First-principles data

formula  system  theory  remark  result
gas-phase reaction Cu(iPr-amd) → Cu + iPr-amd  iPr-amd: N,N'-diisopropylacetamidinate  RPBE//PBE0-D3(BJ)  not checked against measurements  molar enthalpy of reaction at 298 K 210.4 kJ mol⁻¹
the gas-phase reaction TaCl4(NHtBu) → TaCl4(NH2) + Me2C=CH2  -  ωB97M-V//PBE0-D3(BJ)  not checked against measurements  reaction enthalpy change, ΔH_rxn (298 K) 61.5 kJ mol⁻¹; Gibbs energy change on reaction at 298 K and 1 bar 10 kJ mol⁻¹; Gibbs energy change on reaction at 500 K and 1 bar -27 kJ mol⁻¹; Gibbs energy change on reaction at 700 K and 1 bar -64 kJ mol⁻¹
gas-phase reaction MoO2Br2 + HOSiH2OSiH2OH → MoO(OSiH2OSiH2OH)(OH)Br2  second reactant: a molecular model of a pair of neighbouring silanols; surface modeled: silica  r2SCAN-D4//ωB97X-D3(BJ)  not checked against measurements; the new group bends back onto the metal, which a surface may not allow  enthalpy change from reactants to products at 298 K -50.8 kJ mol⁻¹
gas-phase ligand exchange RhCp(CO)2 + AlCl3 → RhCl(CO)2 + AlCpCl2  -  PBE0-D3(BJ)//ωB97X-D3(BJ)  not checked against measurements  enthalpy change from reactants to products at 298 K 142.0 kJ mol⁻¹
the gas-phase reaction Zn(OiPr)2 + HF → ZnF(OiPr) + iPrOH  -  ωB97M(2)//PBE0-D3(BJ)  not checked against measurements  reaction enthalpy change, ΔH_rxn (298 K) -26.3 kJ mol⁻¹
gas-phase reaction CH3CHNC(CH3)NC(CH2)CH3 → CH3CHNC(CH3)NH + CH2CCH2  -  rev-vdW-DF2//PBE0-D3(BJ)  not checked against measurements  molar enthalpy of reaction at 298 K 135.2 kJ mol⁻¹
gas-phase reaction Rh2Cl2(PF3)4 → Rh2Cl2(PF3)3 + PF3  -  r2SCAN-D4//PBE0-D3(BJ)  not checked against measurements; the program warned about an electronic state  molar enthalpy of reaction at 298 K 226.3 kJ mol⁻¹
gas-phase reaction P(OMe)3 + H2O → P(OH)(OMe)2 + MeOH  -  r2SCAN-D4//PBE0-D3(BJ)  not checked against measurements  reaction enthalpy change, ΔH_rxn (298 K) 6.9 kJ mol⁻¹
gas-phase reaction HfCl4 + Si(O)(OSiH3)2 → Hf(OSiCl(OSiH3)2)Cl3  second reactant: a molecular model of a silanone, which is an Si=O; surface modeled: silica  PW6B95-D3(BJ)//ωB97X-D3(BJ)  not checked against measurements  enthalpy change from reactants to products at 298 K -296.1 kJ mol⁻¹
gas-phase reaction HfCpCl3 + Si(OH)(CH3)(OSiH3)2 → Hf(OSi(CH3)(OSiH3)2)CpCl2 + HCl  second reactant: a molecular model of a silanol beside a methyl; surface modeled: a low-k organosilicate  r2SCAN-D4//ωB97X-D3(BJ)  not checked against measurements  enthalpy change from reactants to products at 298 K -8.8 kJ mol⁻¹
the gas-phase reaction TaH5 + NH3 → TaH4(NH2) + H2  -  CCSD(T)//PBE0-D3(BJ)  not checked against measurements  reaction enthalpy change, ΔH_rxn (298 K) -150.3 kJ mol⁻¹
the gas-phase reaction WO2Br → WOBr + O  -  optB88-vdW//PBE0-D3(BJ)  not checked against measurements  molar enthalpy of reaction at 298 K 734.1 kJ mol⁻¹